Calculated properties

F migration by the interstitial mechanism in Ta4N5 (I4/m) (on the way F takes a site of N and pushes that atom out, in the fastest direction, along [001]) was studied in r²SCAN+rVV10 + harmonic transition-state theory on rescaled r²SCAN geometries and vibrations (remark: not checked against measurements; the barrier for three-dimensional diffusion is at rougher settings; one hop wasn't confirmed by a DFT saddle, so a barrier may be higher; most of the impurity would be trapped at vacancies, so a measured diffusivity would be lower), where its log10 of the diffusivity in m²/s (100 °C) equals -48.1, its log10 of the diffusivity in m²/s (400 °C) equals -29.4, its log10 of the diffusivity in m²/s (800 °C) equals -20.7, its activation energy of diffusion (Arrhenius slope at 400 °C) equals 3.11 eV and its log10 of the diffusion prefactor D0 in m²/s (400 °C) equals -6.1.

Within PBEsol on r²SCAN geometries, Hf migration by the vacancy mechanism in W2C (P-31m) (on W's site, paired with a vacancy of W) (remark: not checked against measurements; activation energies built on it missed their lab check) is found to have a migration barrier (within the (001) plane) of 3.18 eV, a upper bound on the migration barrier (in all three dimensions) of 3.37 eV and a top of the highest hop in which the guest moves (above the lowest guest-vacancy pair) of 2.92 eV.

Within PBEsol on r²SCAN geometries, Irᵢ diffusion in cubic W (Pm-3n) (remark: the same calculation in r2SCAN missed its lab check) is found to have an energy of the highest saddle above the substitutional guest of 7.91 eV.

The Ta-Si pair (Ta_{Hf}–Si_{Hf}) in ferroelectric orthorhombic HfO₂ (lowest-energy configuration for each charge state) was studied in r²SCAN (remark: its two charges lie on unlike sites or axes; not checked against measurements), where its transition level above valence band (+1/-1) equals 4.03 eV, its pressure coefficient of the transition level's height above the valence band (+1/-1) equals 16 meV/GPa and its pressure coefficient of the transition level's depth below the conduction band (+1/-1) equals -5 meV/GPa.

A N atom occupying an O lattice site in corundum (Al₂O₃) (total magnetization (μB): 1 for q = 0, 0 for q = -1) was studied in DD-r²SCAN (remark: such values missed their lab check), where its relaxation energy (charge 0, from the geometry of charge -1) equals 1.59 eV, its Huang Rhys factor (charge 0, from the geometry of charge -1) equals 22, its effective phonon energy (charge 0, along the 0/-1 configuration coordinate) equals 66 meV, its relaxation energy (charge -1, from the geometry of charge 0) equals 1.61 eV, its Huang Rhys factor (charge -1, from the geometry of charge 0) equals 21 and its effective phonon energy (charge -1, along the 0/-1 configuration coordinate) equals 69 meV.

Fe on Hf's site in HfSiO4 (I41/amd) (in its lowest form at each charge) was studied in HSE06 (remark: the supercell may bias an open shell's anisotropy; not checked against measurements), where its lowest principal value of the elastic dipole (positive if it expands the crystal) (charge -2, Fermi level at the valence band top) equals 5.6 eV, its middle principal value of the elastic dipole (positive if it expands the crystal) (charge -2, Fermi level at the valence band top) equals 5.6 eV and its highest principal value of the elastic dipole (positive if it expands the crystal) (charge -2, Fermi level at the valence band top) equals 10.3 eV.

Within r²SCAN with semicore states, an O atom (bonded to 2 Ga and 1 Zn at 1.84 to 1.95 Å) in amorphous In-Ga-Zn oxide (In:Ga:Zn = 1:1:4) (defect-free, quenched sample 5) (remark: such values missed their lab check; a learned potential made the glass; the sign means little, as η is near 1) is found to have a quadrupole coupling C_Q of ¹⁷O of 5.36 MHz.

the 8-formula-unit BaTiO₃ perovskite supercell with 1 Si substituted for Ti (stress-free, space group Cm, pseudocubic axes a ≤ b ≤ c) was studied in r²SCAN+rVV10 (remark: not checked against measurements; functionals give different forms of the perovskite cell; functionals disagree on how polar it is; the cell is polar, so this may be a frozen ferroelectric's response; includes local shifts around the defects), where its ionic polarization from formal charges equals 33.0 μC/cm².

the formation of H₂SO₄ and GeH(OH)(SiH₃)(OSiH₃) from S(O)₂(OH)(OOH) and GeH(OH)(SiH₃)₂ in aqueous solution (1 mol dm⁻³ in pure water, undissociated forms, no explicit solvent) was studied in LC-ωPBE-D3(BJ)/SMD//B3LYP-D4 (remark: checked against only a few measurements), where its Gibbs energy of reaction at 25 °C equals -466.6 kJ/mol.

the prereaction complex for the ligand exchange MoO₂I₂(g) + Al(C₂H₅)₃(g) → MoO₂(C₂H₅)I(g) + Al(C₂H₅)₂I(g) (singlet state) was studied in ωB97X-D3(BJ), where its Mo-I distance (bond that the reaction breaks) equals 2.55 Å, its Mo-I Mayer bond order (bond that the reaction breaks) equals 1.20, its Al-C distance (bond that the reaction breaks) equals 1.98 Å, its Al-C Mayer bond order (bond that the reaction breaks) equals 1.00, its Mo-C distance (bond that the reaction forms) equals 3.81 Å and its Mo-C Mayer bond order (bond that the reaction forms) equals 0.00.

Within HSE06, a Ru atom occupying a Ti lattice site in tetragonal SrTiO₃ (charge +2, spin 1, about C1 symmetry, nucleus: O with 1 Ru at 1.91 Å, 1 Ti at 2.09 Å and 3 Sr at 2.75 to 2.79 Å, 1.91 Å from the atom with the most spin) (remark: some of the distortion may be the host's own) is found to have a principal ¹⁷O hyperfine value (smallest in size) of 9.40 MHz, a principal ¹⁷O hyperfine value (middle in size) of -12.9 MHz, a principal ¹⁷O hyperfine value (largest in size) of -14.3 MHz and a core-polarization part of the isotropic ¹⁷O hyperfine coupling of 11.7 MHz.

Within r²SCAN with a full core hole, an O atom (neighbours Zn at 2.02 Å (which has 5 O), In at 2.10 Å (5 O), In at 2.23 Å (6 O)) in amorphous In-Ga-Zn-O (In:Ga:Zn = 2:1:3) (sample 4, generated by quenching, no defect introduced, smeared by 1 eV, energy axis anchored to the peak position measured for ZnO) (remark: such values missed their lab check; a learned potential made the glass) is found to have an onset of the O K-edge absorption (where the cross-section reaches 0.25 Mb) of 531.09 eV, a centroid of the O K-edge absorption (over 528 to 548 eV) of 538.04 eV, a peak energy of the O K-edge absorption (1st of 3 peaks) of 532.5 eV, a peak energy of the O K-edge absorption (2nd of 3 peaks) of 536.6 eV and a peak energy of the O K-edge absorption (3rd of 3 peaks) of 538.9 eV.

The Ca-Be pair (Ca_{Al}–Be_{Al}) in wurtzite AlN (charge -1, spin 1/2, about C1 symmetry, nucleus: Al with 4 N at 1.88 to 1.90 Å, 4.35 Å from the atom with the most spin) was studied in r²SCAN on HSE06 geometries, where its quadrupole coupling eQVzz/h of ²⁷Al equals 1.84 MHz and its net spin on the atom (in its Voronoi cell) equals 0.011 electrons.

Within r²SCAN+rVV10, the band of the antisymmetric Si-N stretch of NH bonded to two Si (mixed with the Si-O stretch of OH bonded to Si; bend of OH bonded to Si; 11 modes per cell) on β-phase Si₃N₄ (0001) surface with areal densities of 6.0 OH/nm² and 6.0 NH/nm² (cell covering 1.5 square nanometres) is found to have a mean length of the stretching bonds of 1.717 Å, a Cartesian force constant between the bond's two atoms (along the bond) of 19.5 eV/Å² and a share of the named motion in the band of 40 %.

Within HSE06 ΔSCF on r²SCAN geometries, a fluorine divacancy (V_{F}–V_{F}) in cubic CaF₂ (calcium fluoride) (Fm-3m) (charge 0, atom: Ca with 6 F at 2.34 to 2.35 Å, 2.4 Å from the defect) (remark: such values missed their lab check, which had only other elements) is found to have a core-level Ca 2p binding-energy shift (relative to the perfect crystal) of -1.77 eV.

An O atom (bonded to 3 In and 1 Ga at 1.97 to 2.34 Å) in amorphous In-Ga oxide (In:Ga = 3:1) (defect-free, quenched sample 8) was studied in r²SCAN with semicore states (remark: such values missed their lab check; a learned potential made the glass; the sign means little, as η is near 1), where its quadrupole coupling C_Q of ¹⁷O equals 2.02 MHz.

Within r²SCAN, antipolar orthorhombic (Pbca) HfO2 with uncompensated vacancies on 3.12% of the O sites (clamped to the polar phase's (111) plane at 0% biaxial strain, in its own lowest orientation, Hf32O62 cell) (remark: not checked against measurements) is found to have a shortest edge of the pseudocubic cell of 5.014 Å, a middle edge of the pseudocubic cell of 5.043 Å and a longest edge of the pseudocubic cell of 5.235 Å.

Within DD-RSH-CAM, an Ag atom occupying an Al lattice site in monoclinic GaAl₇N₈ (gallium aluminum nitride) (Cm) (ordered compound, not a random alloy, Wyckoff site 2a, 4 × N at d_avg = 1.90 Å) (remark: less sure for a partly filled d or f shell) is found to have a transition level above valence band (+1/0) of 1.53 eV, a transition level below conduction band (+1/0) of 4.46 eV, a transition level above valence band (0/-1) of 2.17 eV, a transition level below conduction band (0/-1) of 3.82 eV, a transition level above valence band (-1/-2) of 2.88 eV and a transition level below conduction band (-1/-2) of 3.11 eV.

Within HSE06, the Hf-As pair (Hf_{Si}–As_{Si}) in α-quartz SiO₂ (P3₂21) (charge 0, spin 1/2, about C1 symmetry, nucleus: O with 1 Si at 1.62 Å and 1 As at 1.79 Å, 1.79 Å from the atom with the most spin) (remark: this charge is never the stable one) is found to have an isotropic ¹⁷O hyperfine coupling a of -135 MHz, an axial ¹⁷O hyperfine coupling b (A∥ = a + 2b) of -31.5 MHz, a quadrupole coupling eQVzz/h of ¹⁷O of -6.54 MHz, a field-gradient asymmetry η of 0.45, a net spin on the atom (in its Voronoi cell) of 0.184 electrons and a net s spin on the atom (in its PAW sphere) of 0.016 electrons.

MoCp2 adsorbed on Si-terminated Mo5Si3(110) was studied in rev-vdW-DF2, where its C-H bond length within the adsorbate equals 1.20 Å.

cubic Fe (Im-3m) ([110] tensile deformation with full transverse and shear relaxation) was studied in PBEsol, where its distance between the Fe-Fe neighbours that the load stretches most (at 12.5% tensile strain) equals 2.589 Å.

An O atom (bonded to 2 In and 1 Zn; 3.73 Å from the defect) at interstitial H (charge -1; as a hydroxyl; nearest metals In at 2.6 Å, Zn at 2.6 Å, Zn at 2.6 Å, In at 2.7 Å and In at 2.8 Å) in amorphous In-Ga-Zn oxide (In:Ga:Zn = 2:1:2) was studied in r²SCAN (remark: such values missed their lab check; a learned potential made the glass; it may ionize in a larger cell; metals trap two of the electrons, and in HSE06 such forms are almost never as stable as charge +1), where its quadrupole coupling C_Q of ¹⁷O equals 3.09 MHz and its field-gradient asymmetry η equals 0.26.

Within r²SCAN, an O atom (neighbours Ga at 1.85 Å (which has 4 O), Ga at 1.87 Å (4 O), In at 2.21 Å (5 O); 3.74 Å from the defect) at an O vacancy holding one H (charge +1; as H on metal; the missing O was bonded to 1 In and 2 Ga; nearest metals Ga at 1.8 Å, Ga at 1.9 Å, In at 2.1 Å, Ga at 3.0 Å and Ga at 3.3 Å) in amorphous In-Ga oxide (In:Ga = 1:2) (remark: such values missed their lab check; a learned potential made the glass) is found to have a quadrupole coupling C_Q of ¹⁷O of 4.85 MHz and a field-gradient asymmetry η of 0.51.

A Zn atom (with a share of the trapped electrons; neighbours O at 2.00, 2.18 and 2.19 Å; nearest metal Ga at 2.52 Å; 1.5 Å from the defect) at an O vacancy (charge 0; the missing O was bonded to 2 Ga and 1 Zn; nearest metals Zn at 1.5 Å, Ga at 1.9 Å, Ga at 2.4 Å, Zn at 3.2 Å and Zn at 3.4 Å) in a-GaZnO (Ga:Zn = 1:2) was studied in LAK on r²SCAN geometries (remark: such values missed their lab check; a learned potential made the glass), where its quadrupole coupling C_Q of ⁶⁷Zn equals -29.1 MHz and its field-gradient asymmetry η equals 0.11.

Within r²SCAN with semicore states, an O atom (bonded to 2 Ga and 2 Zn at 1.88 to 2.11 Å) in amorphous Ga-Zn oxide (Ga:Zn = 1:1) (defect-free, quenched sample 3) (remark: such values missed their lab check; a learned potential made the glass; the sign means little, as η is near 1) is found to have a quadrupole coupling C_Q of ¹⁷O of -2.39 MHz.

Within optB88-vdW//rev-vdW-DF2, Si₂Cl₆ adsorbed on Si-terminated CoSi₂(111) precovered with 1.3 iPr-amd per nm² (1.49 nm² cell, iPr-amd: N,N'-diisopropylacetamidinate) (remark: the same calculation in rev-vdW-DF2 missed its lab check on clean surfaces; the clean surface's cell may differ in width) is found to have a change in adsorption energy from the clean surface (positive if weaker) of -0.10 eV.

the reaction Al(C2H5)3* → Al(C2H5)2* + C2H5* on Al/Sc-terminated Al3Sc(111) precovered with 2.5 (Cp) per nm² (2.03 nm² cell) was studied in RPBE//rev-vdW-DF2 (remark: the clean surface's cell may differ in width), where its energy of the transition state less that on the clean surface, both relative to the gas equals 1.09 eV.

Within r²SCAN, a Zn atom (bonded to 4 O; 3.11 Å from the defect) at an O vacancy (charge +2; the missing O was bonded to 2 In and 2 Zn; nearest metals In at 2.0 Å, In at 2.2 Å, Zn at 2.6 Å, Zn at 2.9 Å and Zn at 3.1 Å) in amorphous In-Ga-Zn-O (In:Ga:Zn = 3:1:1) (remark: not checked against measurements; a learned potential made the glass; includes a lasting rearrangement of the glass; without the cell's charged background, about 0.2 eV higher per unit of positive charge; with the core hole its sign may differ) is found to have an initial-state Zn 1s binding-energy shift (relative to its element's mean in the defect-free film) of 0.30 eV and an initial-state Zn 1s binding-energy shift (relative to the same atom without the defect) of -0.23 eV.

Al on Ga's site next to Li on Ga's site in wurtzite GaN (P63mc) (charge -1, spin 1/2, about C1 symmetry, nucleus: Al with 4 N at 1.83 to 1.92 Å, part of the defect, 3.87 Å from the atom with the most spin) was studied in HSE06, where its quadrupole coupling eQVzz/h of ²⁷Al equals -6.32 MHz, its field-gradient asymmetry η equals 0.28 and its net spin on the atom (in its Voronoi cell) equals -0.001 electrons.

Within RPBE//rev-vdW-DF2, Ni(CO)₃(a) → Ni(CO)₂(a) + CO(a) at the Al-terminated Ni₂Al₃(10-11) surface (remark: a bond is so stretched that an adsorbate may be little more than its pieces) is found to have an activation barrier from the adsorbed reactant of 0.19 eV.

Within BEEF-vdW on rescaled rev-vdW-DF2 geometries, subsurface interstitial B in stepped Ru(10-15) (B coverage of 1.0 atoms/nm², most favorable site 2.15 to 4.3 Å beneath the surface) (remark: the same calculation in rev-vdW-DF2 missed its lab check on pure metals) is found to have an absorption energy (B taken from gaseous BH3 minus 3/2 H2, negative if exothermic) of -0.06 eV and an energy relative to B on the surface of 1.53 eV.

The removal of one surface atom as RhF3(g) on initially bare Rh(111), after adsorbing 24.1 F per nm² (0.75 nm² cell) was studied in rev-vdW-DF2//r²SCAN+rVV10 (remark: not checked against measurements; a rebuilt layer, which a real surface needn't reach; an upper bound; r2SCAN+rVV10's magnetism here may be an artefact), where its removal energy (at the easiest site found, with any ligands taken from the surface) equals 3.80 eV.